SrAlGaTe$_{4}$ (I222) was studied in HSE06 (remark: doubtful: it includes the strain energy of another functional's geometry), where its energy of mixing ΔE$_{mix}$ (reference states: SrAl$_{2}$Te$_{4}$ and SrGa$_{2}$Te$_{4}$, both in space group I422) equals 0.772 meV atom⁻¹.